First-principles data

[scalar-relativistic r²SCAN] isolated P⁰–Sn⁰ atom pair, lowest-energy state found, μ > 0 for Sn(δ+) polarity: dipole moment (1.2 Å apart) = 0.52 D, dipole moment (1.3 Å apart) = 0.56 D, dipole moment (1.4 Å apart) = 0.72 D, dipole moment (1.5 Å apart) = 0.94 D, dipole moment (1.6 Å apart) = 1.18 D, dipole moment (1.8 Å apart) = 1.63 D
[r²SCAN+rVV10] substrate-free Hf0.5Zr0.5O2 film 4 cation layers thick, cut parallel to the (111) plane of the monoclinic P21/c crystal, Hf planes alternating with Zr planes, no capping or adsorbates (remark: the same calculation in HSE06 missed its lab check; the k-mesh can miss a band edge): ionisation energy (from the bulk band edge, mean of both faces) = 7.29 eV
[HSE06 on r²SCAN geometries] amorphous In-Ga mixed oxide with a molar In-to-Ga ratio of 3:1, In atom (bonded to 6 O; 2.97 Å from the defect) at interstitial H (charge -1; as H on metal; nearest metals In at 1.8 Å, In at 2.0 Å, Ga at 2.8 Å, In at 3.0 Å and Ga at 3.1 Å) (remark: such values missed their lab check, which had only other elements; a learned potential made the glass; usually not the lowest form at this charge): quadrupole coupling C_Q of ¹¹⁵In = 213 MHz
[transition-state theory on r²SCAN+rVV10] Pt(111) with 3.7 F/nm² on the terrace, etch step *PtF + *F → PtF2(g) (the Pt is an adatom, and takes F from the terrace), A = 1.07 nm² per surface cell (remark: not checked against measurements; a higher saddle may lie on the way; its electronic state is in doubt; the products lie above the transition state): log10 of the rate constant of crossing the barrier in s⁻¹ (25 °C) = 7.1, log10 of the rate constant of crossing the barrier in s⁻¹ (250 °C) = 9.2, log10 of the rate constant of crossing the barrier in s⁻¹ (600 °C) = 10.4
[hybrid DFT (HSE06)] zinc-blende GaAs, Ga vacancy, charge -1, spin 1, about C3v symmetry, nucleus: Ga with 4 As at 2.43 to 2.48 Å, 4.58 Å from the atom with the most spin, mean of 3 alike (remark: probably depends on the cell's size): net spin on the atom (in its Voronoi cell) = 0.006 electrons, net s spin on the atom (in its PAW sphere) = 0.001 electrons, net p spin on the atom (in its PAW sphere) = 0.006 electrons, net d spin on the atom (in its PAW sphere) = 0.001 electrons
[PBE0-D3(BJ)] gas-phase reaction WOCl2 → WCl2 + O (remark: not checked against measurements; a ground state's spin is unsure): reaction enthalpy at 298 K = 716.2 kJ/mol, reaction entropy at 298 K and 1 bar = 138 J/(mol K)
[rev-vdW-DF2] bare Cu(100), ordered monolayer of the phosphonic acid C18H39O3P (R-PO(OH)2 → RPO3H* + ½ H2, R = octadecyl) (remark: not checked against measurements; a small difference, which magnifies errors; at one density or more, a proton has passed between the heads, so the equation gives their average form): reaction energy per added molecule (on going from 4.51 to 5.26 per nm², negative if favourable) = -3.0 eV
[r²SCAN + Boltzmann transport with a constant relaxation time] Sn3PtBa (space group I4mm), after r2SCAN structural relaxation (remark: this method missed its lab check on Hall coefficients for a constant mean free path): ordinary weak-field Hall coefficient at 295 K (negative if electron-like) (field along a) = 3.89 ×10⁻¹⁰ m³/C, ordinary weak-field Hall coefficient at 295 K (negative if electron-like) (field along c) = 7.39 ×10⁻¹⁰ m³/C, ordinary weak-field Hall coefficient at 295 K (negative if electron-like) (averaged over directions) = 5.06 ×10⁻¹⁰ m³/C
[DFT (r2SCAN)] Si DB with Si_2O backbonding near the SiO2/Si(001) interface, 1.2 Å into the Si from interface 1, total charge 0, reaction: Si-H + HF → Si-F + H2 (remark: one path at one site in one model; not checked against measurements): energy of the transition state relative to the neutral passivated site alone and HF in the gas = 0.98 eV, energy of the final state relative to the neutral passivated site alone and HF in the gas = -1.37 eV, reaction energy from separated reactants to separated products = -1.34 eV
[PBE0-D3(BJ)/SMD//B3LYP-D4 with 12 explicit outer waters] aqueous equilibrium [TiO(H2O)5]²⁺ + HSO4⁻ + H⁺ ⇌ [Ti(SO4)(H2O)5]²⁺ + H2O, ligand, in any protonation state: sulfate (remark: not checked against measurements, and ωB97M-V/SMD's mean absolute error on binding constants is 1.8 log units; a species may have a lower form): log10 of the equilibrium constant at 25 °C = -5.7
[hybrid DFT (HSE06)] wurtzite GaN with Mg on 16.7% of the cation sites and Hf on 16.7% of the cation sites, stress-free, one quasi-random Ga32Mg8Hf8N48 cell (remark: the same calculation in r2SCAN+rVV10 missed its lab check): optical permittivity perpendicular to c = 5.23, optical permittivity along c = 5.40
[PBE0-D3(BJ)/SMD//B3LYP-D4 with no outer waters] aqueous conversion of [ZnCl3(H2O)]⁻ (tetrahedral, singlet) to [ZnCl3(H2O)2]⁻ (trigonal bipyramidal, singlet), liquid water as the balancing species (remark: not checked against measurements): standard Gibbs energy change at 25 °C = 20.6 kJ/mol